First-principles data

## Bi_Ta in a-Ru50Ta50, mean over sites
r2SCAN results
remark: not checked against measurements; a learned potential made the glass; only 2 sites gave a value; sites were chosen for an easy hop of the host's atom
binding energy to a neighbouring Ta vacancy (positive if they attract): 0.41 eV
barrier to hop into a neighbouring Ta vacancy: 0.20 eV

## Na_Ta in a-Ta4N, mean over sites
r2SCAN results
remark: not checked against measurements; a learned potential made the glass; only 1 site gave a value; sites were chosen for an easy hop of the host's atom
binding energy to a neighbouring Ta vacancy (positive if they attract): -0.13 eV
barrier to hop into a neighbouring Ta vacancy: 0.17 eV
activation energy of the vacancy hop relative to Ta's own (barrier difference less binding): -1.26 eV

## V substituting for Ta in amorphous Ta50C25N25, mean over sites
r2SCAN results
remark: not checked against measurements; a learned potential made the glass; sites were chosen for an easy hop of the host's atom
binding energy to a neighbouring Ta vacancy (positive if they attract): -0.25 eV
barrier to hop into a neighbouring Ta vacancy: 0.74 eV
activation energy of the vacancy hop relative to Ta's own (barrier difference less binding): -0.36 eV

## In_Ta in a-Cu50Ta50, mean over sites
RPBE on r²SCAN geometries results
remark: not checked against measurements; a learned potential made the glass; only 2 sites gave a value; sites were chosen for an easy hop of the host's atom
binding energy to a neighbouring Ta vacancy (positive if they attract): 0.44 eV
barrier to hop into a neighbouring Ta vacancy: 0.15 eV

## Y on Ta's site in amorphous Ta2N, mean over sites
r2SCAN results
remark: not checked against measurements; a learned potential made the glass; only 1 site gave a value; sites were chosen for an easy hop of the host's atom
binding energy to a neighbouring Ta vacancy (positive if they attract): 1.02 eV

## Ag_Ta in a-Ta4N5, mean over sites
RPBE on r²SCAN geometries results
remark: not checked against measurements; a learned potential made the glass; some hops differ from the host atom's; only 2 sites gave a value; sites were chosen for an easy hop of the host's atom
binding energy to a neighbouring Ta vacancy (positive if they attract): -0.47 eV